r²SCAN predicts that Sc12Pt6Bi (Im-3) has a n(Sc 3d) per atom summed over filled states of 1.8, a DOS-weighted average of E − EF over occupied Sc 3d states of -1.83 eV, a n(Pt 5d) per atom summed over filled states of 9.0, a DOS-weighted average of E − EF over occupied Pt 5d states of -3.89 eV, a n(Bi 6s) per atom summed over filled states of 1.7 and a DOS-weighted average of E − EF over occupied Bi 6s states of -11.84 eV.
r²SCAN predicts that Cu10Co4MnSn5S20 (I-4) has a n(Sn 5s) per atom summed over filled states of 1.3, a Sn 5s-band center vs. VBM (occupied states) of -8.83 eV, a n(Sn 5p) per atom summed over filled states of 2.0, a n(S 3p) per atom summed over filled states of 4.8 and a S 3p-band center vs. VBM (occupied states) of -4.05 eV.
r²SCAN gives CsRb2ZnH5 (I4/mcm) a n(H 1s) per atom summed over filled states of 1.6 and a H 1s-band center vs. VBM (occupied states) of -1.86 eV.
r2SCAN+U+rVV10 gives Cs3Mn2Br8 (R-3m) a n(Cs 5p) per atom summed over filled states of 6.0, a DOS-weighted average of E − EF over occupied Cs 5p states of -6.98 eV, a n(Mn 3d) per atom summed over filled states of 5.2, a DOS-weighted average of E − EF over occupied Mn 3d states of -3.18 eV, a n(Br 4p) per atom summed over filled states of 5.6 and a DOS-weighted average of E − EF over occupied Br 4p states of -1.63 eV.
r²SCAN predicts that MnRuRhSi (F-43m) has a n(Mn 3d) per atom summed over filled states of 5.6, a DOS-weighted average of E − EF over occupied Mn 3d states of -2.96 eV, a n(Ru 4d) per atom summed over filled states of 7.6, a DOS-weighted average of E − EF over occupied Ru 4d states of -2.91 eV, a n(Rh 4d) per atom summed over filled states of 8.4 and a DOS-weighted average of E − EF over occupied Rh 4d states of -3.48 eV.
r²SCAN predicts that MoFeGaC (P-3m1) has a n(Ga 4p) per atom summed over filled states of 2.2, a DOS-weighted average of E − EF over occupied Ga 4p states of -4.04 eV, a n(C 2p) per atom summed over filled states of 3.2 and a DOS-weighted average of E − EF over occupied C 2p states of -5.69 eV.
r2SCAN+rVV10 predicts that CoTi4Te8 (C2/m) has a n(Te 5p) per atom summed over filled states of 4.4 and a DOS-weighted average of E − EF over occupied Te 5p states of -3.30 eV.
r²SCAN predicts that GdMgAg2 (Fm-3m) has a n(Gd 5d) per atom summed over filled states of 2.7, a DOS-weighted average of E − EF over occupied Gd 5d states of -1.92 eV, a n(Gd 4f) per atom summed over filled states of 7.0, a DOS-weighted average of E − EF over occupied Gd 4f states of -5.64 eV, a n(Ag 4d) per atom summed over filled states of 9.8 and a DOS-weighted average of E − EF over occupied Ag 4d states of -5.11 eV.
r²SCAN gives CaNiRhP2 (I4/mmm) a n(Ni 3d) per atom summed over filled states of 8.8, a DOS-weighted average of E − EF over occupied Ni 3d states of -2.79 eV, a n(Rh 4d) per atom summed over filled states of 8.3, a DOS-weighted average of E − EF over occupied Rh 4d states of -2.89 eV, a n(P 3p) per atom summed over filled states of 3.9 and a DOS-weighted average of E − EF over occupied P 3p states of -4.42 eV.
r²SCAN predicts that BaPdAl4 (Cmcm) has a n(Ba 5p) per atom summed over filled states of 5.9, a DOS-weighted average of E − EF over occupied Ba 5p states of -12.99 eV, a n(Pd 4d) per atom summed over filled states of 9.3, a DOS-weighted average of E − EF over occupied Pd 4d states of -4.13 eV, a n(Al 3p) per atom summed over filled states of 2.2 and a DOS-weighted average of E − EF over occupied Al 3p states of -2.68 eV.
r2SCAN+U predicts that Ba6ZnMn2Cl6F12 (P-3) has a n(Ba 5p) per atom summed over filled states of 6.0, a Ba 5p-band center vs. VBM (occupied states) of -10.74 eV, a n(Zn 3d) per atom summed over filled states of 10, a Zn 3d-band center vs. VBM (occupied states) of -5.76 eV, a n(Mn 3d) per atom summed over filled states of 5.1 and a Mn 3d-band center vs. VBM (occupied states) of -1.47 eV.
r²SCAN gives KNaPrTaO5 (P4/nmm) a n(K 3p) per atom summed over filled states of 6.0, a K 3p-band center vs. VBM (occupied states) of -12.67 eV, a n(Pr 5d) per atom summed over filled states of 1.2, a Pr 5d-band center vs. VBM (occupied states) of -2.57 eV, a n(Ta 5d) per atom summed over filled states of 2.5 and a Ta 5d-band center vs. VBM (occupied states) of -3.27 eV.